First-principles data

Q: What does PET-OMAD-S (machine-learned potential) give for PtSbSe in No. 198?
A: The volume is 21.2 Å³/atom.

Q: What does HSE06+D3 give for LaSiTe3 in No. 162?
A: The theoretical band gap is 1.58 eV.